First-principles data

DFT (r2SCAN) run on Ru (space group P63/mmc, No. 194), pair of substitutional Cu and S atoms on the Ru sublattice, 96-site supercell, 2.86 Å apart, on lattice sites 2.71 Å apart, sharing 3 host neighbours finished: shortest S-Ru interatomic distance = 2.34 Å, S off-site displacement = 0.49 Å